Compound, Space group, Case, Method, Remark, Result, measured
cubic potassium metaniobate, -, -0.8% uniaxial deformation along [111], PBEsol, doubtful, hole effective mass (harmonic mean over directions) 1.476 mₑ, -
CsHgAs3O6, R3, +1% biaxial strain in the (0001) plane, PBEsol, -, hole effective mass (harmonic mean over directions) 0.929 mₑ; energy relative to the unstrained structure 0.337 meV/atom; average in-plane stress (σ_xx + σ_yy)/2 (tensile > 0) 0.482 GPa, -
monoclinic HfZrGe2O8, "C2/m, monoclinic", +1.5% uniaxial deformation along [010], r2SCAN, -, hole effective mass (harmonic mean over directions) 1.713 mₑ, -
Sc2GaAlO6, R3, -3% biaxial strain in the (0001) plane, MS2, doubtful, hole effective mass (harmonic mean over directions) 3.944 mₑ, -
cubic VCoSi, "F-43m, cubic", "biaxial ε_∥ = -1%, (001) plane", r2SCAN, doubtful, hole effective mass (harmonic mean over directions) 0.699 mₑ, -
trigonal elemental selenium, "P3_121, trigonal", -, SCAN, -, hole effective mass (harmonic mean over directions) 0.258 mₑ, "hole mass 1.4 m_e (trigonal, density-of-states)"
cubic sodium iodide, "Fm-3m, cubic", -, PBE, -, hole effective mass (harmonic mean over directions) 0.812 mₑ, -
rhombohedral LaYScAlO6, "R3, rhombohedral", "ε_biax = +2.4% in the (10-10) plane, all other strains zero", PBE, doubtful, hole effective mass (harmonic mean over directions) 1.817 mₑ, -